Computed values

Within r2SCAN, against HSE06's band edges, P on Se's site in La2MgO2Se2 (P-4m2) is found to have a defect's donor level, below the conduction-band bottom of 2.53 eV, a defect's acceptor level, above the valence-band top of 1.45 eV and a defect's deepest level, from the nearer band edge of 1.45 eV.
Sc2GaAs (Cmcm) was studied in r2SCAN+rVV10, where its formation energy equals -1.14 eV per atom.
Within r2SCAN, the (01-18) surface of Y4Sb3Se (No. 166) is found to have a surface energy of 0.56 J/m².
Within r2SCAN, Pd5Cu2Au5 intermetallic (No. 12) is found to have a surface energy of the lowest termination of the easiest face of 1.13 J/m² and a work function of the lowest termination of the easiest face of 5.29 eV.